Relaxed structures from a DFT study of the recoil ejection of AlF from the surface of initially bare Al(111), then modified (added F: 3.6 per nm²)

They can include metastable forms, forms that only their symmetry keeps from distorting, and reference structures, such as a clean host or a free molecule. Many lattices were held, and may come from another functional. Learned potentials proposed many of the starting structures, and made any amorphous part.

A slab (60 Al and 3 F atoms), relaxed in r2SCAN with the first 24 atoms held:
63
Lattice="9.7696 0 0 -4.8848 8.4608 0 0 0 27.1" pbc="T T F"
Al 3.256 0 2
Al 8.141 0 2
Al 0.814 1.41 2
Al 5.699 1.41 2
Al -1.628 2.82 2
Al 3.256 2.82 2
Al 0.814 4.23 2
Al 5.699 4.23 2
Al -1.628 5.641 2
Al 3.256 5.641 2
Al -4.071 7.051 2
Al 0.814 7.051 2
Al 1.628 0 4.303
Al 6.513 0 4.303
Al -0.814 1.41 4.303
Al 4.071 1.41 4.303
Al 1.628 2.82 4.303
Al 6.513 2.82 4.303
Al -0.814 4.23 4.303
Al 4.071 4.23 4.303
Al -3.256 5.641 4.303
Al 1.628 5.641 4.303
Al -0.814 7.051 4.303
Al 4.071 7.051 4.303
Al 2.445 1.384 6.674
Al 7.316 1.402 6.687
Al -0.011 2.823 6.676
Al 4.885 2.807 6.687
Al -2.436 4.223 6.69
Al 2.413 4.21 6.664
Al -0.002 5.62 6.681
Al 4.883 5.63 6.674
Al -2.439 7.033 6.662
Al 2.423 7.046 6.683
Al -0.003 8.444 6.67
Al 4.879 8.446 6.67
Al 0.827 1.417 9.033
Al 5.671 1.381 9.029
Al -1.621 2.831 9.022
Al 3.239 2.799 9.038
Al 5.689 4.234 9.012
Al 3.246 5.641 9.014
Al -4.067 7.052 9.007
Al 3.246 8.452 9.018
Al -1.621 5.658 9.094
Al 0.784 7.019 9.147
Al -1.614 8.42 9.059
Al 0.815 4.24 9.213
Al 1.637 0.003 11.34
Al 8.946 1.389 11.311
Al 6.436 2.789 11.35
Al 4.078 4.243 11.337
Al 6.465 5.645 11.341
Al 6.533 0.04 11.354
Al 4.059 1.383 11.359
Al -1.003 4.183 11.401
Al 4.122 7.089 11.363
Al 1.764 5.74 11.508
Al 1.681 2.801 11.581
F 1.283 5.703 13.339
F 1.426 3.061 13.453
Al 0.187 4.331 13.659
F -0.306 4.354 15.231
